Computed values

| formula | space group | theory | theoretical band gap [eV] |
|---|---|---|---|
| monoclinic Be₄LiP₃ | Cm, No. 8 | r2SCAN meta-GGA | 1.02 |
| tetragonal Fe₂SiO₅ | I4₁/amd, No. 141 | HSE06 hybrid DFT | 2.55 |